With DFT-PBEsol, we obtain for tetragonal Ru2Ga3 (I4/mmm) (+1.5% uniaxial strain along [100]) a lowest zone-center optical phonon frequency (negative if imaginary) of 108.0 cm^-1.